First-principles data

Crystal	Space group	System	Method	Remark	Highest Γ-point phonon frequency [cm-1]
rhombohedral RbBiF4	#166	at the lattice parameters of KBiF4	r2SCAN	without LO-TO splitting	458